Computed values

Ba1 O6 Pb1 Sn2 (No. 123), uniaxial strain ∥ [110]: -1% by DFT-PBE → electron effective mass 0.21 m_e
ordered CsCl₀.₅Br₀.₅ (No. 12), under biaxial strain of +1.6% in the (001) plane by DFT-PBE → unit-cell edge length a 17.23 angstrom, unit cell dimension b 5.194 angstrom, cell parameter along the c axis 8.743 angstrom, crystallographic density D_x 3.280 g cm⁻³, mean nearest-neighbour distance 3.597 angstrom, shortest Br nearest-neighbour distance 3.630 angstrom
Co7 Fe3 (No. 38), under biaxial strain of +1% in the (001) plane by EAM (force field) → volume 11.3 Å³ per atom
Al1 La2 O6 V1 (No. 123) by DFT-PBEsol → volume 11.1 Å³ per atom
Ag1 Au1 Sn2 (No. 51), fixed AuCuSn₂ cell by AM05 → DOS within ~0.2 eV of E_F 0.319 states/eV per atom
Hf4GaN3 (P63/mmc) by PET-OMat-S (machine-learned potential) → elastic stiffness c44 132.0 GPa, Poisson's ratio from the Hill-averaged bulk and shear moduli 0.242, longitudinal wave velocity of the polycrystalline aggregate 5.253 km/s, transverse sound velocity v_t of the polycrystalline aggregate 3.065 km/s, Debye characteristic temperature from elastic data 423.7 K
Ag1 In2 (No. 225) by DFT (LDA) → formation energy per atom -0.07 eV per atom
Mo6Cu7 (R-3m), +3% biaxial strain in the (0001) plane, other dimensions held by DFT-PBEsol → mean nearest-neighbour distance 2.497 angstrom, shortest Mo nearest-neighbour distance 2.378 angstrom, longest Mo–neighbour distance in the first coordination sphere 3.084 angstrom
Co1 In2 Sn1 (No. 156) by DFT-PBE (remark: doubtful) → mean Fermi velocity ⟨v_F⟩ 4.021 10⁵ m/s
Na6AsPS4Se4 (P1), -1% biaxial strain in the (001) plane by DFT-PBEsol → longest S–neighbour distance in the first coordination sphere 2.198 angstrom, ε_zz (z normal to the (001) plane) 0.902 %
Cs1 Lu1 O6 Ti2 (No. 38) by AM05 (remark: doubtful: it includes the strain energy of another functional's geometry) → formation energy per atom -2.96 eV per atom
C2 In1 Sc1 Zn1 (No. 115) by DFT-PBEsol → volume 15.0 Å³ per atom
ordered W₀.₅Mo₀.₅SSe (No. 8), under biaxial strain of -1.5% in the (100) plane by GFN1-xTB (tight binding) (remark: doubtful: it relaxed to a cell whose proportions differ from the given one's by over 8%) → volume 17.6 Å³ per atom
Ag1 Br2 K1 (No. 164) by HSE06@PBE → computed E_g^dir 3.680 eV
Ag1 Ni1 (No. 166), under 1.5 GPa by PET-OMat-S (machine-learned potential) (remark: without LO-TO splitting) → highest-frequency Γ mode without LO–TO splitting 242 cm-1
Al2 N7 Sc5 (No. 166), under biaxial strain of +1% in the (0001) plane by DFT-PBE (remark: doubtful: the gap is so narrow that the bands may be crossed or inverted) → computed band gap E_g 0.13 eV